With hybrid DFT (HSE06), we obtain for orthorhombic Mn2VO5H (Pnma, no. 62) a calculated band gap of 2.80 eV.

With GW (G0W0@r2SCAN), we obtain for monoclinic InKP2S7 (C2, no. 5) a calculated band gap of 3.82 eV.

Calculations on monoclinic BiSnBa2P (P21/m, no. 11) with hybrid DFT (HSE06) yield a calculated band gap of 0.00 eV.

With DFT (r2SCAN), we obtain for orthorhombic CuNi2Zr (Pmmn, no. 59) a calculated band gap of 0.00 eV.

Calculations on orthorhombic Zn5Rh3 (Cmmm, no. 65) with DFT (r2SCAN) yield a calculated band gap of 0.00 eV.

With DFT (r2SCAN), we obtain for tetragonal In3Pt4PdBa2 (P-4m2, no. 115) a calculated band gap of 0.00 eV.

Calculations on BaZnCl4 (Pnna) with hybrid DFT (HSE06) yield a calculated band gap of 6.27 eV.

With hybrid DFT (HSE06), we obtain for rhombohedral Al2In3F9 (R-3c, no. 167) a calculated band gap of 4.66 eV.

With hybrid DFT (HSE06), we obtain for monoclinic AgTlKCl6 (C2, no. 5) a calculated band gap of 1.64 eV.

With DFT (r2SCAN), we obtain for trigonal Ru2Ni2La3P4 (P-3m1, no. 164) a calculated band gap of 0.00 eV.

Calculations on Mn3FeO8 (P63mc) with hybrid DFT (HSE06) yield a calculated band gap of 1.62 eV.

With hybrid DFT (HSE06), we obtain for hexagonal Ta3TiS6 (P6322, no. 182) a calculated band gap of 0.08 eV.

With hybrid DFT (HSE06), we obtain for tetragonal Y2VO8P (I-4m2, no. 119) a calculated band gap of 4.67 eV.

Calculations on Fr2CaZn3F12 (R-3m) with DFT (r2SCAN) yield a calculated band gap of 0.00 eV.

Calculations on triclinic AgPdS2O8 (P-1, no. 2) with hybrid DFT (HSE06) yield a calculated band gap of 2.21 eV.

With hybrid DFT (HSE06), we obtain for SrFe4Am3O12 (Pm) a calculated band gap of 0.64 eV.

With hybrid DFT (HSE06), we obtain for rhombohedral NpY3Cs4Te8 (R-3m, no. 166) a calculated band gap of 1.60 eV.

Calculations on monoclinic SnULi2Se4 (P2/m, no. 10) with DFT (r2SCAN) yield a calculated band gap of 0.45 eV.

Calculations on rhombohedral In3Sr4 (R-3, no. 148) with DFT (r2SCAN) yield a calculated band gap of 0.00 eV.

Calculations on CsMnBr2Cl (P4/mmm) with r2SCAN+U+rVV10 yield a calculated band gap of 3.83 eV.

Calculations on orthorhombic Au2Ba6As (Pnnm, no. 58) with DFT (r2SCAN) yield a calculated band gap of 0.00 eV.

Calculations on Cu3Ag (Imma) with DFT (r2SCAN) yield a calculated band gap of 0.00 eV.

Calculations on cubic AlCo2Sc (Fm-3m, no. 225) with DFT (r2SCAN) yield a calculated band gap of 0.00 eV.

With DFT (r2SCAN), we obtain for Zr4Cr2Ge5 (Ibam) a calculated band gap of 0.00 eV.

With hybrid DFT (HSE06), we obtain for KBaMnO4 (Pnma) a calculated band gap of 3.50 eV.

Calculations on rhombohedral Ir7Rh2La3 (R-3m, no. 166) with hybrid DFT (HSE06) yield a calculated band gap of 0.00 eV.

Calculations on hexagonal FeSc6Sb2 (P-62m, no. 189) with DFT (r2SCAN) yield a calculated band gap of 0.00 eV.

With hybrid DFT (HSE06), we obtain for monoclinic Pd2CoF9 (C2, no. 5) a calculated band gap of 0.84 eV.

Calculations on orthorhombic SrF (Fddd, no. 70) with hybrid DFT (HSE06) yield a calculated band gap of 0.00 eV.

With hybrid DFT (HSE06), we obtain for monoclinic SnSc6Ge2S3 (C2/m, no. 12) a calculated band gap of 0.00 eV.

Calculations on monoclinic KCuPO4·H2O (P21/c, no. 14) with hybrid DFT (HSE06) yield a calculated band gap of 4.05 eV.

Calculations on rhombohedral ordered Mg0.5Hg0.5Br2 (R-3m, no. 166) with hybrid DFT (HSE06) yield a calculated band gap of 3.24 eV.